LaPtAs, film, in (110) orientation,, film thickness ~7 Å, plane indexed on the ordered lattice, Eu replacing the outermost La atoms / HSE / work function Φ: 3.9 eV
NbNiAs, film, in (100) orientation,, ~9 Å thick / GGA-PBEsol / work function Φ: 4.9 eV
In2GeSTe2 (I4mm), (110) surface, 11.8 Å film / HSEsol (remark: doubtful: this k-mesh is coarse for a metal) / work function Φ: 4.3 eV
Pd5Ag, (010) film, about 12 Å thick, with Ni for the outermost Pd / HSE / work function Φ: 4.1 eV
La₂AlSi (P2₁/m), (100) surface, 11.7-Å-thick slab / r2SCAN+SOC / work function Φ: 3.5 eV
TaSn₃S₆Se₂, neutral point defect V_S (site 6 of 6) in a sheet, 36 atoms per supercell / r²SCAN (remark: doubtful) / work function Φ: 5.2 eV
SrMgZn (P4/nmm), (001) surface, 8.0-Å-thick slab / N12 / work function Φ: 2.1 eV
Lu₂Au₂In (P4/mbm), (100) surface, 3.9-Å-thick slab / GGA-PBEsol / work function Φ: 3.7 eV
Hf₂TiSe₄Te₂ (C2/m), free-standing 2D crystal, 1-layer / optB86b-vdW / work function Φ: 5.2 eV
Hf₅N₄ (I4/m), (100) surface, 14.2-Å-thick slab / HSE12 / work function Φ: 2.7 eV
Rh₅CoAl₄ (P4/mmm), (110) surface, 6.3-Å-thick slab / GGA-PBEsol / work function Φ: 4.9 eV
Sr₂PdCuAs₄, film, in (110) orientation,, film thickness ~8 Å, plane indexed on the ordered lattice, Pt replacing the outermost Pd atoms / r²SCAN / work function Φ: 3.8 eV
TaPd (P4/mmm), (110) surface, 11.8-Å-thick slab / LDA / work function Φ: 4.6 eV
Ti₆Bi₂N, film, in (0001) orientation,, ~14 Å thick, indexed on the ordered crystal's axes / HSE / work function Φ: 4.0 eV
AgZn4 (I4/m), (110) surface, 13.0 Å film / SCAN+rVV10 / work function Φ: 4.4 eV
disilicon tritelluride, point defect Al_Si (4-fold site) in a sheet, substituted fraction x = 1/16 / GGA-PBEsol / work function Φ: 4.6 eV
Nb₅CrMn₄ (P4/mmm), (101) surface, 11.9-Å-thick slab / GGA-PBEsol / work function Φ: 4.0 eV
VIr8 (I4/mmm), (100) surface, 8.1 Å film / HSEsol / work function Φ: 4.7 eV
Sc₄Co₂Au (R3̄m), (0001) surface, 7.1-Å-thick slab / LDA / work function Φ: 2.9 eV
Zr₂Sn (I4/mcm), (101) surface, 10.9-Å-thick slab / r²SCAN / work function Φ: 3.6 eV
L12 MnPd3 (Pm-3m), (111) surface, 8.9 Å film / GGA-PBEsol / work function Φ: 4.9 eV
In₃Se₄ (R3̄m), free-standing 2D crystal, 1-layer / HISS (remark: doubtful) / work function Φ: 5.2 eV
Sc2Au4ZnGa (R-3m), (10-10) surface, 6.6 Å film / BEEF-vdW / work function Φ: 4.2 eV
Ag₇Cu₂ (R3̄), (0001) surface, 13.6-Å-thick slab / r2SCAN+rVV10 / work function Φ: 4.5 eV